First-principles data

Crystal, Space group, Case, Theory, Remark, Result
Nb4Sr3O12(110) surface, "Im-3, no. 204", "outermost layer a half layer of O, subsurface 2 O and Sr2Nb2O2", r2SCAN, -, workfunction 3.99 eV
Nb8BaO14, "Pbam, no. 55", -, r2SCAN, -, formation energy per atom -2.78 eV/atom
InAgTeSe, "I212121, no. 24", Te vacancy, r²SCAN+rVV10 with HSE06 band edges, -, no. of unpaired e⁻ (charge +2) 0.00; no. of unpaired e⁻ (charge 0) 0.00; no. of unpaired e⁻ (charge -1) 1; no. of unpaired e⁻ (charge -2) 0.00
hexagonal Ti5Si3, -, dilute-limit V incorporation, r2SCAN, it replaces Ti, enthalpy of dissolution per solute atom at saturation 0.03 eV; solute-induced volume change -4.4 Å³ per solute atom; magnetic moment m of the solute 0.2 μ_B